Calculated properties

Formula; System; Method; Remark; Net Ru growth per cycle (200 °C) [atoms/nm²]
Ru thermal ALD process Ru(CO)₅/O₂/CH₃OH on Ru(0001); doses: 10 Pa for 2 s then 100 Pa for 10 s then 100 Pa for 10 s, with 5 s purges; a mean-field microkinetic model on rev-vdW-DF2 (worse than guessing on published processes); "this model missed its lab check; the model has no sink for the precursor's carbon, so any that stays limits growth; unlimited, CVD-like growth from an endless supply of gas, with solid C favoured"; 1500